DFT results

Within r2SCAN+U, CoAsO4 in I41md is found to have a magnetic moment of 0.00 μ_B/atom.
Sc3Hf6Ti3AsTe23 in P31m, #157 was studied in revTPSS, where its magnetic moment equals 0.00 μ_B/atom.
Within HSEsol, spinel Ag2MoO4 is found to have a magnetic moment of 0.00 μ_B/atom.
Within r2SCAN, Hf2In2C in P63/mmc is found to have a magnetic moment of 0.00 μ_B/atom.
YRhO3 in Cmcm, #63 was studied in r2SCAN+rVV10, where its magnetic moment equals 0.00 μ_B/atom.
NaGdZn6Ni12O32 in Cm, #8 was studied in HSE06 (remark: the magnetic order is undecided), where its magnetic moment equals 0.13 μ_B/atom.
Ti5Si4 in P41212, #92 was studied in r2SCAN, where its magnetic moment equals 0.00 μ_B/atom.
Sc4Zr9S24 in P-3m1, #164 was studied in r2SCAN+rVV10, where its magnetic moment equals 0.00 μ_B/atom.